crystal, symmetry, theory, computed band gap [eV]
TiAs2O7, C2/c, DFT-HSE06, 4.58